Calculated properties

r²SCAN predicts that Pt transport along the coincidence interface of Cu(111) with TaN(0001) of WC type, N-terminated (lattices matched 4:3 by surface cells, in-plane rotation 30°, TaN lattice strained to fit by -0.6% and -0.6%) (remark: this method missed its lab check; an idealized interface) has a migration energy of the Pt–vacancy pair on Cu sites along [1̄01] of 1.61 eV and a migration energy of the Pt–vacancy pair on Cu sites along [12̄1] of 1.61 eV.